{"formula": "Nb6OsPd", "sg": "Pm-3", "case": "(221) face", "xc": "DFT (r2SCAN)", "surface energy σ [J/m2]": 2.73}
{"formula": "Sr4Zr3TiO12", "sg": "P-1", "case": "(11-2) face", "xc": "DFT (r2SCAN)", "surface energy σ [J/m2]": 1.29}
{"formula": "La3AuO", "sg": "Pnma", "case": "(010) face", "xc": "DFT (r2SCAN)", "surface energy σ [J/m2]": 0.89}
{"formula": "Mg2Zn11", "sg": "Pm-3", "case": "(110) face", "xc": "DFT (r2SCAN)", "surface energy σ [J/m2]": 1.00}
{"formula": "BaSi6ON8", "sg": "Imm2", "case": "(010) face", "xc": "DFT (r2SCAN)", "surface energy σ [J/m2]": 2.31}
{"formula": "Sc12Co6Te", "sg": "Im-3", "case": "(110) face", "xc": "DFT (r2SCAN)", "surface energy σ [J/m2]": 1.24}
{"formula": "Cu3VSe2S2", "sg": "Cmm2", "case": "(110) face", "xc": "DFT (r2SCAN)", "surface energy σ [J/m2]": 0.53}
{"formula": "Ag4Cu4Al8OTe15", "sg": "P1", "case": "(1-11) face", "xc": "DFT (r2SCAN)", "surface energy σ [J/m2]": 0.35}
{"formula": "BaCdO2", "sg": "Pnma", "case": "(101) face", "xc": "DFT (r2SCAN)", "surface energy σ [J/m2]": 0.78}
{"formula": "Zn16Se15Br", "sg": "Cm", "case": "(041) face", "xc": "DFT (r2SCAN)", "surface energy σ [J/m2]": 0.30}
{"formula": "TiS", "sg": "P63/mmc", "case": "(21-30) face", "xc": "DFT (PBEsol)", "surface energy σ [J/m2]": 1.46}
{"formula": "Nb3As", "sg": "P42/n", "case": "(130) face", "xc": "DFT (r2SCAN)", "surface energy σ [J/m2]": 2.01}
{"formula": "Zr2O", "sg": "Pbcn", "case": "(102) face", "xc": "DFT (r2SCAN)", "surface energy σ [J/m2]": 1.76}
{"formula": "Ag2HgGeTe3S", "sg": "Cm", "case": "(20-1) face", "xc": "DFT (r2SCAN)", "surface energy σ [J/m2]": 0.28}
{"formula": "Li2CaSiO4", "sg": "I-42m", "case": "(114) face", "xc": "DFT (r2SCAN)", "surface energy σ [J/m2]": 1.30}
{"formula": "Mg2Zn3SeS4", "sg": "I-4m2", "case": "(100) surface", "xc": "DFT (r2SCAN)", "surface energy σ [J/m2]": 0.55}
{"formula": "B2 NiGa", "case": "(221) face, NSP calculation", "xc": "DFT (PBEsol)", "surface energy σ [J/m2]": 1.51}
{"formula": "ZnAlSbTe", "sg": "R3m", "case": "(10-11) face", "xc": "r2SCAN+rVV10", "remark": "may be polar", "surface energy σ [J/m2]": 0.80}
{"formula": "PbIn2S4", "sg": "Pnma", "case": "(302) face", "xc": "DFT (r2SCAN)", "surface energy σ [J/m2]": 0.43}
{"formula": "LiBi4Cu3W8O32", "sg": "P-1", "case": "(1-10) surface", "xc": "DFT (r2SCAN)", "surface energy σ [J/m2]": 0.58}
{"formula": "Ag3Sn2Si3P6", "sg": "I-43m", "case": "(111) surface", "xc": "DFT (r2SCAN)", "remark": "may be polar", "surface energy σ [J/m2]": 0.96}
{"formula": "TlAuBr3", "sg": "Cmc21", "case": "(010) face", "xc": "r2SCAN+rVV10", "surface energy σ [J/m2]": 0.14}
{"formula": "Mg8In", "sg": "I4/mmm", "case": "(411) face", "xc": "DFT (r2SCAN)", "remark": "perhaps lowered by a distortion", "surface energy σ [J/m2]": 0.67}
{"formula": "ErIrP", "sg": "Pnma", "case": "(001) face", "xc": "DFT (r2SCAN)", "surface energy σ [J/m2]": 1.34}